{"formula": "amorphous Zr62Si38 oxide", "xc": "r2SCAN+rVV10", "remark": "a learned potential made the glass", "mass density [g/cc]": 4.275, "Young's modulus of elasticity [GPa]": 108, "average coordination number of the cations": 5.44, "average nearest-neighbor bond length [Å]": 1.994, "energy of formation from the elements [eV per atom]": -3.36}